First-principles data

According to GGA-PBEsol, Gd substituting for Y in YSi2 in P6/mmm (1 in 8) has an average DOS within approximately ±0.4 eV of the Fermi level of 0.537 states/eV per atom, a spin polarization around the Fermi energy of -2.44 %, a total magnetization of the cell of 6.658 Bohr magnetons and a max. atomic spin moment ms of 6.880 Bohr magnetons.